Compound	Space group	Case	Method	Result
Cd₂Te₃O₈	C2/c	temperature: 300	Boltzmann equation in r2SCAN	mean lattice thermal conductivity at 300 K by the Boltzmann equation in r2SCAN 1.32 W/(m K); lattice thermal conductivity in its worst direction at 300 K by the Boltzmann equation in r2SCAN 0.99 W/(m K); ratio of the best direction's lattice thermal conductivity to the worst's at 300 K by the Boltzmann equation in r2SCAN 1.93; mean width of the phonons, as a share of their frequency, at 300 K by the Boltzmann equation in r2SCAN 4.47 %; share of the lattice thermal conductivity that is tunnelling between modes at 300 K by the Boltzmann equation in r2SCAN 25.51 %
ScTi₂Ru₃(10-14)	P-3m1	-	DFT-r2SCAN	work function 3.7 eV
InGeTe2	R-3m	-	r2SCAN+rVV10	volume 28 Å³/atom
LiTi3Pt2O	Fd-3m	-	DFT-r2SCAN	volume 13 Å³/atom
(NO)₂(B₂F₇)(BF₄)	C2	-	the Bethe-Salpeter equation for an X-ray absorption spectrum (on r2SCAN's bands)	cross-section at the first peak of the O K edge by the Bethe-Salpeter equation 9.04 Mb
CaSm₂Se₄	I-42d	-	HSEsol	formation energy -2.2 eV/atom
CaScAsF₂	P6₃mc	-	DFT-r2SCAN	formation energy -2.9 eV/atom
RbBa₃Ca₁₂Nb₁₆O₄₈	Fm-3	-	DFT-r2SCAN	shear modulus 89 GPa; Young's modulus 229 GPa
BeAu₂SiSe₄	I-4	-	TASK	computed excess of the least direct gap over the band gap in TASK 0.00 eV
TiSi₃₉C₄₀	Pmm2	wavelength: 355, thickness: 2000, diameter: 80, bias: 5, gap: HSE06, bands: semilocal	HSE06, without spin-orbit coupling	computed band gap in the photodiode 2.20 eV
Co₃Be₄B₂(0001)	P-62m	spin-unpolarized	DFT-r2SCAN	surface energy 2.2 J/m2
Ta2CrCo20B6	Fm-3m	double counting: fixed, bands: r2scan, kelvin: 600	r2SCAN+DMFT at 600 K with a fixed double counting	resistivity's change with a tenth of the assumed scattering rate 43 %; paramagnet's electronic thermal conductivity at 600 K by DMFT 14.8 W/(m K)
Cu2HgTiSe4	P-42m	temperature: 600, bands: hse06, carriers: holes, doping: 19	strained cells' stresses (r2SCAN)	longitudinal modulus, as AMSET was given it 56 GPa
Li₂CuNbSe₂S₂	Cmm2	-	DFT-r2SCAN	volume 26 Å³/atom
Mg₂GaSbN₄	I-4	-	DFT-r2SCAN	shear modulus 73 GPa; Young's modulus 187 GPa
Mg₂TiAlB₈	P6/mmm	-	DFT-PBEsol	resistivity at 300 K 8 μΩ cm